Computed values

Calculations on H abstraction from CH3OH* by Me-amd* yielding CH3O* and HMe-amd* on the (10-15) surface of ruthenium (HMe-amd: N,N'-dimethylacetamidine, Me-amd: N,N'-dimethylacetamidinate) with harmonic transition-state theory on rev-vdW-DF2 (remark: this method missed its lab check on barriers; no saddle, as the path falls straight to the products) yield a log10 of the site-normalized forward rate constant in s⁻¹ at unit coverages, 200 °C of 8.8, a log10 of the site-normalized forward rate constant in s⁻¹ at unit coverages, 300 °C of 9.3, a log10 of the site-normalized forward rate constant in s⁻¹ at unit coverages, 400 °C of 9.7 and a 300 °C reverse rate constant per site at unit coverages, log10(k/s⁻¹) of 7.4.
With harmonic transition-state theory on optB88-vdW//rev-vdW-DF2, we obtain for CH2CCHCCH2(ads) → CH2CCHCCH(ads) + H(ads) on the Mo(111) surface (remark: the same calculation in rev-vdW-DF2 missed its lab check on barriers) a log10(kf/s⁻¹) at 200 °C of 9.2, a log10(kf/s⁻¹) at 300 °C of 9.8, a log10(kf/s⁻¹) at 400 °C of 10.3 and a 300 °C reverse rate constant per site at unit coverages, log10(k/s⁻¹) of 7.0.